Sn2Ge3O8 in C2/m | r²SCAN | formation energy: -1.69 eV/atom
ZrTi5AlAs2 in Amm2 | GGA-PBEsol | formation energy: -0.62 eV/atom